CoGaNi2 in P4/mmm, no. 123, [001] axis strained uniaxially by -1% by rVV10 → density of states within about 0.2 eV of the Fermi level 1.139 states/eV per atom, mean Fermi velocity 1.933 10⁵ m/s, spin polarisation near the Fermi level -75.11 %, largest spin moment on one atom 1.295 μB, energy relative to the unstrained cell 0.463 meV/atom, uniaxial stress, positive in tension -1.189 GPa
NiPtTiZn in I-4m2, no. 119 by vdW-DF-cx (remark: doubtful: the average over energy may be far from the value at the Fermi level itself, and can even change the other way) → density of states within about 0.2 eV of the Fermi level 0.587 states/eV per atom
AgAlTiZn in Pmmm, no. 47 by HSE06 hybrid DFT (remark: doubtful: it relaxed to a cell whose proportions differ from the given one's by over 8%) → density of states within about 0.2 eV of the Fermi level 0.432 states/eV per atom, mean Fermi velocity 5.361 10⁵ m/s, shear modulus (Hill average) 36.59 GPa, Young's modulus (Hill average) 98.69 GPa, Poisson's ratio (Hill average) 0.349, longitudinal speed of sound in a polycrystal 4.943 km/s
Li2Ti in P6/mmm, no. 191, in the TiAg2 lattice by BEEF-vdW → density of states within about 0.2 eV of the Fermi level 0.986 states/eV per atom, mean Fermi velocity 2.668 10⁵ m/s